Formula; Space group; Case; Method; Result
Ni₆Si₂B; P6̄2m, #189; (112̄1) slab; RPBE; adsorption energy of C by RPBE 2.13 eV
Pt₂DyGe₂; P4/nmm, #129; (112) slab; RPBE; "adsorption energy of C by RPBE 3.35 eV; adsorption energy of CH3 by RPBE 0.54 eV; adsorption energy of C less that of CH3 by RPBE 2.82 eV"
Re10Ga11Si9; P2; (010) surface; RPBE; "adsorption energy of C by RPBE 2.29 eV; adsorption energy of O by RPBE -0.15 eV; adsorption energy of C less that of O by RPBE 2.44 eV"
Ni₅Mn₄Sb₄; P4̄m2, #115; (100) slab; RPBE; "adsorption energy of C by RPBE 2.09 eV; adsorption energy of O by RPBE -0.33 eV; adsorption energy of C less that of O by RPBE 2.42 eV"
InRh₂Zr₂; P4/mbm, #127; (201) slab; RPBE; adsorption energy of C by RPBE 1.86 eV
NiPrP₂; I4̄m2, #119; (111) slab; RPBE; "adsorption energy of C by RPBE 2.24 eV; adsorption energy of CH3 by RPBE 0.33 eV; adsorption energy of C less that of CH3 by RPBE 1.91 eV"
Ga₇Co₂Pr; I4/mmm, #139; (001) slab; RPBE; "adsorption energy of C by RPBE 3.32 eV; adsorption energy of CH3 by RPBE 0.78 eV; adsorption energy of C less that of CH3 by RPBE 2.54 eV"
Ni3Si; Pm-3m; (111) surface; RPBE; "adsorption energy of C by RPBE 2.76 eV; adsorption energy of O by RPBE 0.22 eV; adsorption energy of C less that of O by RPBE 2.54 eV"
IrGdSb; Pnma, #62; (100) slab; RPBE; adsorption energy of C by RPBE 3.45 eV
Au₂PtTh; Pmmn, #59; (001) slab; RPBE; "adsorption energy of C by RPBE 4.43 eV; adsorption energy of CO by RPBE -0.38 eV; adsorption energy of C less that of CO by RPBE 4.81 eV"
FeSi₂; C2/m, #12; (201̄) slab; RPBE; "adsorption energy of C by RPBE 1.29 eV; adsorption energy of O by RPBE -0.71 eV; adsorption energy of C less that of O by RPBE 2.00 eV"
IrCu4Zn; Cmmm; (131) surface; RPBE; adsorption energy of C by RPBE 2.37 eV
NiSmSb₂; P4/nmm, #129; (001) slab; RPBE; "adsorption energy of C by RPBE 3.79 eV; adsorption energy of O by RPBE -0.89 eV; adsorption energy of C less that of O by RPBE 4.67 eV"
ScNiP; P63/mmc; (10-12) surface; RPBE; adsorption energy of C by RPBE 1.95 eV